With PBEsol, we obtain for diffusion of the interstitial F along the coincidence interface of tetragonal MoSi2(110) with β-Si3N4(0001) (coincidence-site match of 3:1 surface cells, θ = 29.9°, Si3N4 strain 3.1%, 2.8%) (remark: the same calculation in r2SCAN missed its lab check; an idealized interface; some host atoms leave their sites in the lowest form) a migration barrier (along [-111]) of 1.01 eV, a migration barrier (in the plane, perpendicular to [-111]) of 1.01 eV, a migration barrier in the easiest direction minus the bulk's of 0.77 eV and a migration barrier in the easiest direction minus the bulk's, plus the segregation energy of -3.94 eV.
With DD-r²SCAN, we obtain for an iridium substitutional on aluminum (Ir_{Al}) in wurtzite AlN (μ_tot(q = +1) = 1 μB, μ_tot(q = 0) = 2 μB) (remark: from an extrapolated curve; such barriers missed their lab check, and real ones can be far lower) a classical capture barrier from the configuration-coordinate curves (hole capture at charge 0) of 1.39 eV.
With transition-state theory on rev-vdW-DF2//r²SCAN+rVV10, we obtain for the etch step (*Ge)(*GeH)GeCl2 → the surface without it + GeCl2(g) (GeCl2 leaving; once the site has reacted with 1 HCl) on (110) surface of germanium with every outermost atom terminated by a single hydrogen atom (A_cell = 1.36 nm²) (remark: r2SCAN+rVV10 missed its lab check on barriers) a log10 of the rate constant of crossing the barrier in s⁻¹ (25 °C) of 2.7, a log10 of the rate constant of crossing the barrier in s⁻¹ (250 °C) of 7.7 and a log10 of the rate constant of crossing the barrier in s⁻¹ (600 °C) of 10.3.
With rev-vdW-DF2, we obtain for the band of the Mo-C stretch of CH3 bonded to Mo and Si (mixed with the skeletal bend at Si bonded to three C and three Mo; symmetric Mo-Si stretch of Si bonded to three C and three Mo; one mode per cell) at the reacting site before the step Cl* + SiMe3* → SiMe3Cl (earlier: SiMe3Cl dissociates at its bond to Cl) on clean Mo(110) surface (1.1 nm² per periodic cell) a mean length of the stretching bonds of 2.629 Å.
Calculations on the (011) facet of nonpolar orthorhombic Hf0.5Zr0.5O2 (Pbcn) (Δμ_H2O = -1.5 eV relative to a free H2O molecule at 0 K, lowest-energy termination found) with r²SCAN+rVV10 (remark: not checked against measurements) yield a water coverage of 5.2 H2O per nm².
With r²SCAN with HSE06 band edges, we obtain for a rhenium substitutional on hafnium (Re_{Hf}) in zircon-type HfSiO4 a zero phonon line (electron capture at charge +1) of 4.10 eV, a relaxation energy (electron capture at charge +1) of 1.65 eV, a mean phonon energy (electron capture at charge +1) of 68 meV, a lower bound on the Huang Rhys factor (electron capture at charge +1) of 24.4, a classical barrier to nonradiative capture (electron capture at charge +1) of 0.91 eV and an emission width at 300 K (electron capture at charge +1) of 0.85 eV.
Calculations on SiH2CH3 on the Si-terminated (111) surface of NiSi2 precovered with 9.5 Cl/nm² (slab cell with a surface area of 1.15 nm²) with r²SCAN+rVV10//rev-vdW-DF2 (remark: the same calculation in rev-vdW-DF2 missed its lab check on clean surfaces; the surface itself rearranges; the layer rearranges into a higher form than its reference, and a lower one may exist) yield a formation energy (against CH4(g), SiH4(g) and H2(g)) of 0.80 eV and a change in adsorption energy from the clean surface (positive if weaker) of 1.38 eV.
With rev-vdW-DF2, we obtain for the reaction SiH3N(CH3)2* → SiH2N(CH3)2* + H* on Si-terminated tetragonal MoSi2(112) precovered with 4.0 N(CH3)2 per nm² (slab cell with a surface area of 1.24 nm²) (remark: this method missed its lab check on clean surfaces' barriers; the surface itself rearranges) an activation barrier from the adsorbed reactant of 1.25 eV and an energy of the transition state relative to the gas-phase reactant of 0.87 eV.
With r2SCAN, we obtain for a Zn atom (neighbours O at 1.92, 2.12 and 2.13 Å; H at 1.72 Å; nearest metal Zn at 2.97 Å; 1.72 Å from the defect) at an O vacancy with one H 4.3 Å away (charge -1; as H on metal; the missing O was bonded to 2 In and 2 Zn; the metals nearest to the vacant site are In at 1.7 Å, Zn at 1.9 Å, Zn at 2.0 Å, Zn at 2.6 Å and Zn at 3.3 Å) in amorphous oxide with a metal composition of In:Ga:Zn = 1:1:2 (remark: not checked against measurements; a learned potential made the glass; it may ionize in a larger cell; metals trap two of the electrons, and in HSE06 such forms are almost never as stable as charge +1; includes a lasting rearrangement of the glass; without the cell's charged background, about 0.2 eV higher per unit of positive charge; with the core hole its sign may differ) an initial-state Zn 1s binding-energy shift (relative to its element's mean in the defect-free film) of 0.22 eV and an initial-state Zn 1s binding-energy shift (relative to the same atom without the defect) of 0.18 eV.
With ωB97M-V/C-PCM//B3LYP-D4, we obtain for the aqueous cleavage of the Ge-Ge bond of Ge(OGeH3)2(GeH3)-GeH3 (a cluster model of germanium under its native oxide) by HF (with 3 extra explicit water molecules and 1 M etchant, via an associative route) (remark: this method missed its lab check; the change with temperature is unreliable; rough, as its top isn't a saddle; ωB97M-V's barriers for Ge and SiGe are far above those from measured etch rates) a log10 of the Eyring rate per bond in s⁻¹ (80 °C, 1 mol/L of etchant) of -10.5.
With DD-PBE0 on HSE06 geometries, we obtain for an iridium substitutional on zirconium (Ir_{Zr}) in monoclinic ZrO2 (space group P21/c) (charge +2, spin 3/2, about C1 symmetry, nucleus: Ir with 6 O at 1.87 to 2.01 Å, part of the defect and with the most spin) a net spin on the atom (in its Voronoi cell) of 1.607 electrons.
With PBEsol, we obtain for the band of the O-H stretch of hydrogen-bonded OH bonded to Si (the higher in wavenumber of 2 such; one mode per cell) at the reacting site after the step Hf-O-H* + GaMe3 → Hf-O-GaMe2* + CH4 (earlier: HfCl4 binds at O-H and loses Cl as HCl, then H2O replaces the grafted group's Cl with OH, releasing HCl (three times)) on α-cristobalite SiO2(101) with 4.9 single silanols per nm² (1.6 nm² cell) (remark: such values missed their lab check in r2SCAN+rVV10; the product may have lower forms) a harmonic wavenumber of 3156 cm-1.